Calculated properties

Formula & System & Functional & Remark & Result \\
\hline
amorphous In-Ga oxide (In:Ga = 2:1) & O atom (neighbours Ga at 1.91 Å (which has 5 O), In at 2.04 Å (5 O), In at 2.07 Å (5 O); 3.92 Å from the defect) at an O vacancy (charge +2; the missing O was bonded to 3 In and 1 Ga; nearest metals Ga at 1.8 Å, In at 2.1 Å, In at 2.1 Å, In at 2.6 Å and Ga at 3.8 Å), 1 eV broadening, energy scale calibrated to ZnO's measured peak & r2SCAN with half a core hole & not checked against measurements; a learned potential made the glass; includes a lasting rearrangement of the glass & peak cross-section of the O K-edge absorption (1st of 4 peaks) 0.95 Mb; peak cross-section of the O K-edge absorption (2nd of 4 peaks) 0.86 Mb; peak cross-section of the O K-edge absorption (3rd of 4 peaks) 0.84 Mb; peak cross-section of the O K-edge absorption (4th of 4 peaks) 0.56 Mb \\
gaseous Cu(MeCp)2 & name: bis(methylcyclopentadienyl)copper & binary-encounter-Bethe (BEB) theory on G0W0 levels//ωB97X-D3(BJ) & not checked against measurements & peak total electron-impact ionization cross section 33.6 Å²; electron energy at the peak of the ionization cross section 78 eV \\